DFT results

[PBE+D3(BJ)] WS2 [P63/mmc], -0.8% biaxial strain in the (0001) plane: lowest optical-branch frequency at the BZ center (negative for an imaginary mode) = 30.63 cm^-1, direction-averaged optical dielectric constant = 11.55 [experimental value: unstrained WS2 (3R, R3m): electronic permittivity = 6.8 (along c, 77 K, derived from reflectance at 0.83 um, liquid-nitrogen temperature)]
[LDA] Sc4Se3Te3 [Pm] (remark: doubtful: it includes the strain energy of another functional's geometry): formation enthalpy = -1.45 eV per atom